First-principles data

Calculations on the HCOOH* → CHOH* + O* step on the (111) facet of Ir precovered with 1.9 hfac per nm² (1.61 nm² cell, hfac: hexafluoroacetylacetonate) with harmonic transition-state theory on rev-vdW-DF2 (remark: this method missed its lab check on clean surfaces' barriers) yield a log10 of the forward rate constant in s⁻¹ at 200 °C of 2.0, a log10 of the forward rate constant in s⁻¹ at 300 °C of 3.7, a log10 of the forward rate constant in s⁻¹ at 400 °C of 4.8 and a log10 of the reverse reaction rate per site in s⁻¹ at unit coverages and 300 °C of 6.7. With harmonic transition-state theory on RPBE//rev-vdW-DF2, we obtain for the reaction MoCp2Cl2* + H* → MoCp2Cl* + HCl* on Mo(110) precovered with 11.4 H per nm² (slab area 1.75 × 10⁻¹⁴ cm² per cell) (remark: an adsorbed state may be short-lived; a lower path, on which other bonds change too, may exist; only an estimate, as no saddle converged; may be too fast, as any rise to the separated fragments isn't counted) a log₁₀(k1/s⁻¹), forward step, per site with θ = 1 for each adsorbed reactant, T = 200 °C of -26.4, a log₁₀(k1/s⁻¹), forward step, per site with θ = 1 for each adsorbed reactant, T = 300 °C of -19.5 and a log₁₀(k1/s⁻¹), forward step, per site with θ = 1 for each adsorbed reactant, T = 400 °C of -14.6.